DFT results

RPBE gives an O interstitial adjacent to the Al vacancy (O_{i}–V_{Al}) in intermetallic Al6Re [Cmcm] (vacancy on the 8f Al site, in a hole beside the vacant site) (remark: not checked against measurements) a formation energy relative to that of another arrangement of the same pair of -0.08 eV, a relative formation energy of O (most stable site = 0) under extreme Al-rich conditions, at which a native defect forms at no energy cost of 1.33 eV, a relative formation energy of O (most stable site = 0) under extreme Re-rich conditions, at which a native defect forms at no energy cost of 0.91 eV and a formation energy relative to the most stable O site, at the midpoint of the chemical potential range of 1.12 eV.
r2SCAN on HSE06 geometries predicts that N on C's site next to Si on C's site in 4H-SiC [P63mc] (4H polytype, charge 0, spin 1/2, on the hexagonal site of C and the quasi-cubic site of C, about Cs symmetry, nucleus: Si with 4 Si at 2.15 to 2.19 Å, part of the defect, 2.17 Å from the atom with the most spin) (remark: this charge is never the stable one) has a Voronoi spin population of the atom of 0.007 electrons.
DD-RSH-CAM predicts that a Cd-for-Ge substitution (Cd_{Ge}) in ordered GeSe0.25S0.75 [P-1] (alloy with ordered site occupancy, 2i crystallographic site with 3 adjacent sulfur atoms, 2.44 Å away on average) (remark: a charge may not be stable) has a trap level Et − Ev (−2/0) of 1.28 eV and a trap depth Ec − Et (−2/0) of 0.29 eV.
RPBE gives Al substituting for Si at the Σ3 (112)[1-10] symmetric tilt grain boundary in fluorite CoSi2 (one solute atom per 1.04 nm²) (remark: not checked against measurements; the fracture surfaces are metastable) a Rice-Wang embrittlement energy per solute atom, signed negative for embrittlers and positive for cohesion enhancers, solute at its lowest-energy site on either fracture surface of 0.06 eV.